Computed values

α-cristobalite SiO₂(101) surface with 4.9 single silanol groups per nm², band of the Hf-N stretch of N bonded to two C and Hf (mixed with the rock of CH3 bonded to N; symmetric N-C stretch of CH3 bonded to N; one mode per cell) at the reacting site after the step O-Hf(C5H5)(NMe2)2* → O-HfH(C5H5)(NMe2)* + MeN=CH2 (earlier: HfCp(NMe2)3 binds at O-H and loses NMe2 as HNMe2), computational cell 1.6 nm² in area | PBEsol (remark: the product may have lower forms) | average length of the stretching bonds 2.000 angstrom